| Crystal | Space group | System | Method | Remark | Result |
|---|---|---|---|---|---|
| hexagonal C1 W1 | P-6m2, no. 187 | silver impurity atoms dissolved, rich limits from the elemental reference phases or the onset of spontaneous vacancy formation, neglecting secondary compound phases | PBEsol on r2SCAN geometries | not checked against measurements | equilibrium activation energy for diffusion by the interstitial mechanism, relative to its most stable site (W-rich limit) 9.37 eV; equilibrium activation energy for diffusion by the interstitial mechanism, relative to its most stable site (C-rich limit) 9.86 eV |
| isolated N⁰–Ne⁰ atom pair | - | interaction energy as a fraction of the bare internuclear repulsion, lowest state identified | scalar-relativistic r2SCAN | not checked against measurements | screening function at r = 1.3 Å 0.00755; screening function at r = 1.4 Å 0.00666; screening function at r = 1.5 Å 0.00590; screening function at r = 1.6 Å 0.00431; screening function at r = 1.8 Å 0.00223; screening function at r = 2 Å 0.00111 |
| (2×2)-O_fcc/Ir(111) at θ_O = 0.25 | - | C atom (bonded to 3 H and C) of intact adsorbed Pt(MeCp)Me3, surface coverage 0.98 nm⁻² | r2SCAN ΔSCF on r2SCAN+rVV10 geometries | not checked against measurements | core-level C 1s binding-energy shift (relative to C bonded to 3 H and C in gaseous Pt(MeCp)Me3, after adding the adsorbate-free surface's work function) 0.01 eV; initial-state part of the C 1s shift (relative to C bonded to 3 H and C in gaseous Pt(MeCp)Me3, after adding the adsorbate-free surface's work function) 1.41 eV; final-state (screening) part of the C 1s shift (relative to C bonded to 3 H and C in gaseous Pt(MeCp)Me3, after adding the adsorbate-free surface's work function) -1.40 eV |
| clean (0001) surface of ruthenium | - | reaction Ru(tmm)(CO)3 → Ru(tmm)(CO)2* + CO* (Ru(tmm)(CO)3 = tricarbonyl(trimethylenemethane)ruthenium) at a full inhibitor layer of CF3COOH (bound by CF3COOH → C2O2F3* + ½ H2; 6.3 per nm²), 1.57 nm² slab cell, gas phase at 10 Pa | transition-state theory on r2SCAN+rVV10 | not checked against measurements; a structure isn't fully relaxed; a surface atom is drawn up, over an unknown barrier; from a constrained structure, not a true saddle; its electronic state is in doubt; other bonds change too; the inhibitors move aside, over an unknown barrier; the top may be a constrained point on the way into the layer; with estimated vibrations | log10 of the attempt frequency for reaction from the adsorbed state in s⁻¹ at 250 °C 12.5; log10 of the rate constant from the adsorbed state in s⁻¹ at 250 °C -45.1 |